Simulation summary

Hf₃CrMn₂ in Fd3̄m
functional: GGA-PBE
volume: 16.5 Å³ per atom